HSE06 run on Aurivillius-phase Bi₂W₂O₉ (Pbcn, No. 60), point defect C_O, on the 8d position, fractional coordinates 0.25, 0.01, 0.41 (remark: further charges may be stable) finished: transition level (4+/2−) above E_v = 2.62 eV, transition level (4+/2−) below E_c = 0.95 eV
r²SCAN+rVV10 with HSE06 band edges run on orpiment (arsenic trisulfide) (P2₁/c, No. 14), point defect Se_As, 4e site at (0.1, 0.31, 0.23), most favorable growth conditions for the defect finished: formation energy at the VBM for charge state +1 = -0.10 eV, formation energy at the VBM for charge state 0 = 1.10 eV, formation energy at the VBM for charge state -1 = 2.56 eV